Computed values

According to DFT-r2SCAN, the Σ3 (111)[1-10] symmetric tilt grain boundary in fcc Cu (pulled along its normal at 0 K with the lateral lattice held, 12-site bicrystal 2.5 Å across at its narrowest with boundaries 12 Å apart, 450 eV cutoff, strain counted from the clean bicrystal's length) has a distance between the Cu-Cu neighbours that the load stretches most (at the highest stress) of 2.92 Å, a radius of the largest void, to the nearest nucleus (at the highest stress) of 1.9 Å and a largest lateral slip between neighbouring atoms (at the highest stress) of 0.0 Å.